{"formula": "amorphous SiO₂ with 4.1×10¹⁴ OH/cm²", "case": "trimethylgallium adsorbed, A = 1.45 nm², P = 10 Pa", "xc": "transition-state theory on r2SCAN+rVV10", "remark": "not checked against measurements; one patch of a glass that a learned potential made; the slab has a lower form", "log10(θ) at adsorption-desorption equilibrium for the intact molecule, 250 °C, reactions ignored": -7.0}